Calculated properties

the YbC$_2$(110) surface (space group No. 139) (outermost layer YbC$_2$, subsurface YbC$_2$) was studied in r2SCAN, where its E$_{surf}$ equals 0.68 J m-2.
the ScPtGa(210) surface (space group No. 62) (outermost layer Pt, subsurface Sc) was studied in r2SCAN, where its E$_{surf}$ equals 1.39 J m-2.
the Sn$_5$S$_6$(131) surface (space group No. 12) (outermost layer Sn$_5$S$_6$, subsurface Sn$_5$S$_6$) was studied in r2SCAN+rVV10, where its E$_{surf}$ equals 0.35 J m-2.
Within r2SCAN, the (100) surface of Ti2CoPd (space group P4/mmm) (ending in half a plane of CoPd over 2 Ti) is found to have an E$_{surf}$ of 2.12 J m-2.
the brannerite-type MgV$_2$O$_6$(010) surface (outermost layer MgV$_2$O$_6$, subsurface MgV$_2$O$_6$) was studied in r2SCAN, where its E$_{surf}$ equals 0.91 J m-2.
Within r2SCAN+rVV10, the (001) surface of In2ZrF6 (space group C2/m) (ending in In over 2 F) is found to have an E$_{surf}$ of 0.12 J m-2.
the Be$_5$Te$_3$Se$_2$(100) surface (space group No. 119) (outermost layer Be$_5$Te$_3$Se$_2$, subsurface Be$_5$Te$_3$Se$_2$) was studied in r2SCAN, where its E$_{surf}$ equals 0.43 J m-2.
Within r2SCAN, the Ca$_2$MnIr$_3$(10$\bar{1}$1) surface (space group No. 166) (outermost layer half a plane of Ir, subsurface Ca) is found to have an E$_{surf}$ of 1.52 J m-2.
Within r2SCAN, the (001) surface of VO2(B) (space group C2/m) (ending in O over V) is found to have an E$_{surf}$ of 0.64 J m-2.
the MgAlCrO$_4$ spinel(001) surface (space group No. 74) (outermost layer half a plane of Al$_2$O$_4$, subsurface Mg) was studied in r2SCAN+U, where its E$_{surf}$ equals 2.84 J m-2.
the Zr$_2$CO(110) surface (space group No. 15) (outermost layer ZrO, subsurface O) was studied in r2SCAN, where its E$_{surf}$ equals 1.64 J m-2.
Within r2SCAN, the (210) surface of In3GaP4 (space group P-43m) (ending in half a plane of InGa over P) is found to have an E$_{surf}$ of 1.02 J m-2.
the SrMg$_2$Bi$_2$(0001) surface (space group No. 164) (outermost layer Mg, subsurface Bi) was studied in r2SCAN+rVV10, where its E$_{surf}$ equals 0.63 J m-2.
the MnPd$_7$P$_2$(103) surface (space group No. 139) (outermost layer half a plane of Pd, subsurface Pd and Pd) was studied in r2SCAN, where its E$_{surf}$ equals 1.31 J m-2.
the Tl$_2$CdSnTe$_4$(110) surface (space group No. 121) (outermost layer half a plane of Tl, subsurface Te) was studied in r2SCAN+rVV10, where its E$_{surf}$ equals 0.32 J m-2.
Within r2SCAN, the (001) surface of Cs2CrO4 (space group Pnma) (ending in Cs over 2 O) is found to have an E$_{surf}$ of 0.20 J m-2.
the L12 Cu$_3$Al(110) surface (outermost layer half a plane of Cu, subsurface CuAl) was studied in r2SCAN, where its E$_{surf}$ equals 1.73 J m-2.
Within r2SCAN, the MgTiIrAl(110) surface (space group No. 216) (outermost layer MgTiIrAl, subsurface MgTiIrAl) is found to have an E$_{surf}$ of 1.93 J m-2.
Within r2SCAN, the (001) surface of BaCu2O3 (space group Cmmm) (ending in half a plane of Ba over Cu2O3) is found to have an E$_{surf}$ of 0.67 J m-2.
the YAgW$_2$O$_8$(110) surface (space group No. 12) (outermost layer O, subsurface O and YAgO$_2$) was studied in r2SCAN, where its E$_{surf}$ equals 0.56 J m-2.
Within r2SCAN, the FeTe$_2$(111) surface (space group No. 205) (outermost layer 3 Te, subsurface Te) is found to have an E$_{surf}$ of 0.57 J m-2.
Within r2SCAN, the paralstonite BaCa(CO$_3$)$_2$(10$\bar{1}$0) surface (outermost layer O, subsurface O and Ca) is found to have an E$_{surf}$ of 0.85 J m-2.
Within r2SCAN+rVV10, the HoZrSb(103) surface (space group No. 139) (outermost layer half a plane of Zr, subsurface Sb) is found to have an E$_{surf}$ of 1.62 J m-2.
the triclinic KGdMo$_2$O$_8$(001) surface (outermost layer K, subsurface O) was studied in r2SCAN, where its E$_{surf}$ equals 0.24 J m-2.